Simulation summary

formula & functional & remark & transition-state energy relative to the separately adsorbed reactants [eV] \\
\hline
*CH2C(O)CC(CH)O + *O → *CH2C(O)CC(C)O + *OH on Mo(110) & optB88-vdW//rev-vdW-DF2 & the same calculation in rev-vdW-DF2 missed its lab check & 1.38 \\
reaction of adsorbed HI with adsorbed F to form adsorbed HF and adsorbed I on ruthenium (0001) & rev-vdW-DF2 & this method missed its lab check; a lower minimum lies just before the saddle; the top lies below the separated reactants or products & -0.18 \\